At the TASK level, arsenic vacancy near the HfO2/GaAs(110) interface (d = 5.0 Å from interface 1 on the GaAs side, upper GaAs (110) face contacting HfO2, 4×Ga coordination) (remark: one site in one model; the same calculation in HSE06 missed its lab check) shows an effective correlation energy U (charge +2) of -0.42 eV, an effective correlation energy U (charge +1) of 1.21 eV and an effective correlation energy U (charge 0) of 0.00 eV.

According to r²SCAN, MgZnO2 (Pmc21) with Mo on 6.25% of the Mg sites (1.3×10²¹ cm⁻³) (ordered alloy, periodic array of neutral dopants, at the undoped r2SCAN lattice, site symmetry 1, no spin-orbit coupling) (remark: not checked against measurements; another form is close in energy, and other methods may prefer it; one dopant per cell can't show mixed charge states) has a number of free electrons per dopant of 1.

According to LAK on r2SCAN geometries, the O atom (of those within 4 Å) whose 1s level changes most at interstitial H (charge -1) in a-InGaO (In:Ga = 1:5) (remark: such values missed their lab check; a learned potential made the glass; some sites include a lasting rearrangement of the glass; most sites probably have a lower form) has a size of the quadrupole coupling C_Q of ¹⁷O (mean over 32 sites) of 4.75 MHz, a size of the quadrupole coupling C_Q of ¹⁷O (lowest of 32 sites) of 2.18 MHz, a size of the quadrupole coupling C_Q of ¹⁷O (highest of 32 sites) of 6.39 MHz, a scatter (1σ) of the size of the quadrupole coupling C_Q of ¹⁷O (over 32 sites) of 1.11 MHz, a size of the quadrupole coupling C_Q of ¹⁷O (mean over the 14 sites where it's bonded to 3 Ga) of 5.13 MHz and a size of the quadrupole coupling C_Q of ¹⁷O (mean over the 3 sites where it's bonded to 2 In and 1 Ga) of 4.58 MHz.

At the r²SCAN level, Al in place of W at the coincidence heterointerface of tetragonal WSi2(110) and Si-terminated zinc-blende (3C) SiC(111) (interfacial solute density of one atom per 0.71 nm², 4:9 surface cells in coincidence at 0.2°, SiC side strained by -1.7% and -2.5%) (remark: not checked against measurements; an idealized interface, with no sites tried inside the SiC) shows a segregation energy from a substitutional site in bulk WSi2 (negative if bound) (most stable site) of -2.01 eV.